With PBEsol+D3, we obtain for α-gallium mononitride (+2.4% uniaxial strain along [1-100]) a strain energy per atom of 5.617 meV atom⁻¹ and an axial stress under uniaxial loading (tensile positive) of 6.710 GPa.
Calculations on orthorhombic ordered Cd0.5Zn0.5S0.75Se0.25 in Cmm2 (+2.4% uniaxial strain along [010]) with MACE-MPA-0 (machine-learned potential) yield a strain energy per atom of 2.473 meV atom⁻¹ and an axial stress under uniaxial loading (tensile positive) of 1.371 GPa.
With LDA, we obtain for orthorhombic Al3N2P in Imm2 (+1.6% biaxial strain in the (001) plane) a strain energy per atom of 3.772 meV atom⁻¹ and a mean biaxial stress (tension positive) of 2.873 GPa.
Calculations on gamma-trisilicon tetranitride (+2.4% uniaxial strain along [001]) with LDA yield a strain energy per atom of 6.200 meV atom⁻¹ and an axial stress under uniaxial loading (tensile positive) of 10.54 GPa.
With r2SCAN+rVV10, we obtain for tetragonal Fr5CuO2Po in P4/mmm (+0.5% uniaxial strain along [110]) a strain energy per atom of 0.079 meV atom⁻¹ and an axial stress under uniaxial loading (tensile positive) of 0.119 GPa.
Calculations on YScIn2N4 in P4mm (-2% biaxial strain in the (001) plane) with SevenNet-l3i5+D3(BJ) (machine-learned potential) yield a strain energy per atom of 11.00 meV atom⁻¹ and a mean biaxial stress (tension positive) of -7.101 GPa.
With r2SCAN+SOC, we obtain for cubic ordered NiSn1.25Ge0.75 in P-43m (+0.8% uniaxial strain along [001]) a strain energy per atom of 0.466 meV atom⁻¹ and an axial stress under uniaxial loading (tensile positive) of 1.047 GPa.
With r²SCAN, we obtain for monoclinic SbNO in Cc (-0.5% biaxial strain in the (001) plane) a strain energy per atom of 0.098 meV atom⁻¹ and a mean biaxial stress (tension positive) of -0.147 GPa.
With PET-MAD-S 1.6 (machine-learned potential), we obtain for monoclinic ordered K0.5Na0.5MgSi2O5F in C2/m (-3% uniaxial strain along [100]) a strain energy per atom of 6.870 meV atom⁻¹ and an axial stress under uniaxial loading (tensile positive) of -6.054 GPa.
With SevenNet-l3i5 (machine-learned potential), we obtain for Sr2PtH4 in I4/mmm (-2% biaxial strain in the (001) plane) a strain energy per atom of 3.380 meV atom⁻¹ and a mean biaxial stress (tension positive) of -1.861 GPa.
With HSE06, we obtain for tetragonal zinc aluminum selenide in P-42m (+0.75% uniaxial strain along [110]) (remark: doubtful: the differences between the cells may be largely numerical noise or rounding) a strain energy per atom of 0.420 meV atom⁻¹.
Calculations on orthorhombic Sc2GaN3 in Immm (+1.2% biaxial strain in the (001) plane) with PBEsol yield a strain energy per atom of 4.159 meV atom⁻¹ and a mean biaxial stress (tension positive) of 5.472 GPa.
Calculations on Nb2O2IBr3 in P1 (+1% uniaxial strain along [010]) with optB88-vdW yield a strain energy per atom of 0.700 meV atom⁻¹ and an axial stress under uniaxial loading (tensile positive) of 0.928 GPa.
Calculations on alpha-titanium (+3% shear strain between [11-20] and [1-100]) with GFN1-xTB (tight binding) yield a strain energy per atom of 3.191 meV atom⁻¹ and a σ_shear of 1.856 GPa.
With PET-OMAD-S (machine-learned potential), we obtain for TiTa4 in R-3m (-2.4% biaxial strain in the (0001) plane) a strain energy per atom of 9.766 meV atom⁻¹ and a mean biaxial stress (tension positive) of -3.927 GPa.
Calculations on hexagonal SrPdSb in P-6m2 (+3% uniaxial strain along [1-100], other dimensions held) with r²SCAN (remark: doubtful) yield a strain energy per atom of 9.117 meV atom⁻¹.
With PET-OMat-S (machine-learned potential), we obtain for VCoSi in F-43m (+2.4% biaxial strain in the (001) plane) a strain energy per atom of 15.49 meV atom⁻¹ and a mean biaxial stress (tension positive) of 7.714 GPa.
With PET-MAD-S 1.6 (machine-learned potential), we obtain for orthorhombic ordered InP0.75Sb0.25 in Amm2 (-0.75% biaxial strain in the (100) plane) a strain energy per atom of 1.068 meV atom⁻¹ and a mean biaxial stress (tension positive) of -0.812 GPa.
With PET-OMat-S (machine-learned potential), we obtain for cubic Ba2IrNiO6 in Fm-3m (+2% biaxial strain in the (001) plane) a strain energy per atom of 6.599 meV atom⁻¹ and a mean biaxial stress (tension positive) of 3.617 GPa.
With SCAN, we obtain for RbCl2F in P4/mmm (+1% uniaxial strain along [100]) a strain energy per atom of 0.115 meV atom⁻¹ and an axial stress under uniaxial loading (tensile positive) of 0.248 GPa.
With MS0, we obtain for chalcopyrite silver gallium disulfide in I-42d (-4.5% biaxial strain in the (001) plane, other dimensions held) a strain energy per atom of 44.24 meV atom⁻¹ and a mean biaxial stress (tension positive) of -7.979 GPa.
Calculations on greenockite (cadmium monosulfide) (+2% uniaxial strain along [11-20]) with PET-OMAD-S (machine-learned potential) yield a strain energy per atom of 1.471 meV atom⁻¹ and an axial stress under uniaxial loading (tensile positive) of 0.961 GPa.
Calculations on trigonal HfSnS4 in P3m1 (+1.5% biaxial strain in the (0001) plane, other dimensions held) with vdW-DF-C09 yield a strain energy per atom of 5.016 meV atom⁻¹ and a mean biaxial stress (tension positive) of 2.315 GPa.
With PBEsol, we obtain for orthorhombic Al2B3N5 in Imm2 (-2% biaxial strain in the (001) plane) a strain energy per atom of 10.62 meV atom⁻¹ and a mean biaxial stress (tension positive) of -11.34 GPa.